Simulation summary

r²SCAN+rVV10 run on K2YSbTe4 [#10], neutral yttrium monovacancy (V_Y), 32-atom cell (remark: doubtful: the moment doesn't fit the electron count, so bands are partly filled on this k-mesh) finished: calculated widest gap near the Fermi level = 1.343 eV, calculated gap between filled and empty levels = 0.000 eV